First-principles data

1. gaseous Ta(NEt2), name: (diethylamido)tantalum: ωB97M-V//ωB97X-D3(BJ) (remark: not a one-electron transition, so may not be a spectrum's first strong band) Ta 6s weight in the hole orbital created by vertical ionization 81 %, Ta 5d weight in the hole orbital created by vertical ionization 15 %, root-mean-square radius of the orbital emptied on vertical ionisation 1.9 Å
2. gaseous TaF(NH2), name: amidofluorotantalum: ωB97M-V//ωB97X-D3(BJ) (remark: a ground state's spin is unsure) Ta 6s weight in the hole orbital created by vertical ionization 62 %, Ta 5d weight in the hole orbital created by vertical ionization 33 %, root-mean-square radius of the orbital emptied on vertical ionisation 1.7 Å